DFT results

[HSE06 on r2SCAN geometries] InGaZnO₄ quenched into the amorphous state at 270 K ps⁻¹, Ga atom (bonded to 4 O; 3.83 Å from the defect) at an O vacancy holding two H (charge 0; as two H on metals; the missing O was bonded to 2 In and 1 Ga; nearest metals Ga at 1.8 Å, In at 2.3 Å, Zn at 2.8 Å, In at 2.9 Å and Zn at 3.5 Å) (remark: such values missed their lab check; a learned potential made the glass; includes a lasting rearrangement of the glass): quadrupole interaction constant C_Q of the ⁷¹Ga nucleus = -19.0 MHz